Computed values

| Formula | Symmetry | Method | Result |
|---|---|---|---|
| La2Ir7 | P63/mmc | DFT (r2SCAN) | mean Bader basin volume (La) 19.0 Å³; mean Bader basin volume (Ir) 18.1 Å³ |
| CLa₄S₂Se | P2/m | r2SCAN+rVV10 | mean Bader basin volume (La) 22.4 Å³; mean Bader basin volume (C) 22.8 Å³; mean Bader basin volume (Se) 30.4 Å³; mean Bader basin volume (S) 29.1 Å³ |
| cesium zinc arsenide CsZn₄As₃ | P4/mmm | DFT (r2SCAN) | mean Bader basin volume (Cs) 36.6 Å³; mean Bader basin volume (Zn) 15.0 Å³; mean Bader basin volume (As) 29.8 Å³ |
| intermetallic CePd₅Al₂ | I4/mmm | DFT (r2SCAN) | mean Bader basin volume (Ce) 17.9 Å³; mean Bader basin volume (Pd) 20.0 Å³; mean Bader basin volume (Al) 6.0 Å³ |
| strontium indium rhodium oxide Sr₂InRhO₆ | P2₁/c | DFT (r2SCAN) | mean Bader basin volume (Sr) 15.9 Å³; mean Bader basin volume (In) 11.1 Å³; mean Bader basin volume (Rh) 10.0 Å³; mean Bader basin volume (O) 12.9 Å³ |
| intermetallic Zr₄RuRh₃ | I4/mmm | DFT (r2SCAN) | mean Bader basin volume (Zr) 13.4 Å³; mean Bader basin volume (Ru) 21.8 Å³; mean Bader basin volume (Rh) 21.7 Å³ |
| ClF₆IRb₂ | P1 | DFT (r2SCAN) | mean Bader basin volume (Rb) 27.5 Å³; mean Bader basin volume (I) 12.3 Å³; mean Bader basin volume (Cl) 35.4 Å³; mean Bader basin volume (F) 15.5 Å³ |
| intermetallic HoMn₂ | P6₃/mmc | DFT (r2SCAN) | mean Bader basin volume (Ho) 18.2 Å³; mean Bader basin volume (Mn) 20.4 Å³ |
| intermetallic LaZrZn₄ | P6/mmm | DFT (r2SCAN) | mean Bader basin volume (La) 25.4 Å³; mean Bader basin volume (Zr) 15.7 Å³; mean Bader basin volume (Zn) 20.0 Å³ |
| indium vanadium telluride InV₄Te₈ | F4̄3m | r2SCAN+rVV10 | mean Bader basin volume (In) 23.4 Å³; mean Bader basin volume (V) 12.1 Å³; mean Bader basin volume (Te) 35.5 Å³ |
| intermetallic Mg₂Pt₂Zn₃ | C2/m | DFT (r2SCAN) | mean Bader basin volume (Mg) 6.2 Å³; mean Bader basin volume (Pt) 27.9 Å³; mean Bader basin volume (Zn) 15.7 Å³ |
| lithium silver indium iodide LiAgIn₂I₄ | P2/m | r2SCAN+rVV10 | mean Bader basin volume (Li) 4.4 Å³; mean Bader basin volume (Ag) 21.3 Å³; mean Bader basin volume (In) 31.3 Å³; mean Bader basin volume (I) 44.9 Å³ |
| LaNi3Si2 | P63/mmc | DFT (r2SCAN) | mean Bader basin volume (La) 22.0 Å³; mean Bader basin volume (Ni) 13.2 Å³; mean Bader basin volume (Si) 15.4 Å³ |
| scheelite O₄SrW | I4₁/a | DFT (r2SCAN) | mean Bader basin volume (Sr) 16.4 Å³; mean Bader basin volume (W) 10.4 Å³; mean Bader basin volume (O) 15.3 Å³ |
| lanthanum iridium zinc antimonide La₂Ir₄ZnSb₃ | P4̄m2 | DFT (r2SCAN) | mean Bader basin volume (La) 21.4 Å³; mean Bader basin volume (Ir) 23.4 Å³; mean Bader basin volume (Zn) 13.4 Å³; mean Bader basin volume (Sb) 19.8 Å³ |
| intermetallic Y₂Mg₂Co | C2/c | DFT (r2SCAN) | mean Bader basin volume (Y) 23.7 Å³; mean Bader basin volume (Mg) 18.7 Å³; mean Bader basin volume (Co) 36.1 Å³ |
| potassium lithium vanadium oxide KLi₂VO₄ | I4̄2m | DFT (r2SCAN) | mean Bader basin volume (K) 16.8 Å³; mean Bader basin volume (Li) 3.5 Å³; mean Bader basin volume (V) 7.4 Å³; mean Bader basin volume (O) 17.1 Å³ |
| PdAg | Pmmn | DFT (r2SCAN) | mean Bader basin volume (Pd) 16.2 Å³; mean Bader basin volume (Ag) 15.8 Å³ |
| rubidium protactinium telluride Rb₅Pa₃Te₈ | R3̄m | r2SCAN+rVV10 | mean Bader basin volume (Rb) 29.6 Å³; mean Bader basin volume (Pa) 24.9 Å³; mean Bader basin volume (Te) 52.1 Å³ |
| Ca4Zn3Ga5 | Pm | DFT (r2SCAN) | mean Bader basin volume (Ca) 14.4 Å³; mean Bader basin volume (Zn) 21.7 Å³; mean Bader basin volume (Ga) 25.2 Å³ |
| intermetallic Mg₆ZnIn₅ | P2/m | DFT (r2SCAN) | mean Bader basin volume (Mg) 8.0 Å³; mean Bader basin volume (Zn) 29.0 Å³; mean Bader basin volume (In) 37.1 Å³ |
| SbTe₈V₄ | F4̄3m | r2SCAN+rVV10 | mean Bader basin volume (V) 12.2 Å³; mean Bader basin volume (Sb) 30.7 Å³; mean Bader basin volume (Te) 35.5 Å³ |
| C14 Co₂Ta | - | DFT (r2SCAN) | mean Bader basin volume (Ta) 14.5 Å³; mean Bader basin volume (Co) 12.0 Å³ |
| intermetallic Nb₈Ru | I4/mmm | DFT (r2SCAN) | mean Bader basin volume (Nb) 17.1 Å³; mean Bader basin volume (Ru) 20.1 Å³ |
| strontium cobalt boride Sr₂Co₅B₄ | Fmmm | DFT (r2SCAN) | mean Bader basin volume (Sr) 15.6 Å³; mean Bader basin volume (Co) 12.2 Å³; mean Bader basin volume (B) 9.8 Å³ |
| intermetallic Y₂Fe₃Co | R3̄m | DFT (r2SCAN) | mean Bader basin volume (Y) 15.1 Å³; mean Bader basin volume (Fe) 16.9 Å³; mean Bader basin volume (Co) 17.7 Å³ |
| MnPS | Pmn21 | DFT (r2SCAN) | mean Bader basin volume (Mn) 10.9 Å³; mean Bader basin volume (P) 19.8 Å³; mean Bader basin volume (S) 21.5 Å³ |
| intermetallic YZn₃Al | I4mm | DFT (r2SCAN) | mean Bader basin volume (Y) 16.9 Å³; mean Bader basin volume (Zn) 19.7 Å³; mean Bader basin volume (Al) 14.4 Å³ |
| strontium copper silicide Sr₂Cu₃Si₂ | C2/m | DFT (r2SCAN) | mean Bader basin volume (Sr) 19.9 Å³; mean Bader basin volume (Cu) 18.1 Å³; mean Bader basin volume (Si) 21.3 Å³ |
| Y6ZrO12 | R-3 | DFT (r2SCAN) | mean Bader basin volume (Y) 12.4 Å³; mean Bader basin volume (Zr) 10.3 Å³; mean Bader basin volume (O) 14.8 Å³ |
| Cs2LiEuBr6 | Fm-3m | r2SCAN+rVV10 | mean Bader basin volume (Cs) 39.3 Å³; mean Bader basin volume (Li) 3.8 Å³; mean Bader basin volume (Eu) 17.6 Å³; mean Bader basin volume (Br) 39.4 Å³ |
| CeGeKSe₄ | P2₁ | r2SCAN+rVV10 | mean Bader basin volume (K) 22.2 Å³; mean Bader basin volume (Ce) 21.3 Å³; mean Bader basin volume (Ge) 14.7 Å³; mean Bader basin volume (Se) 36.4 Å³ |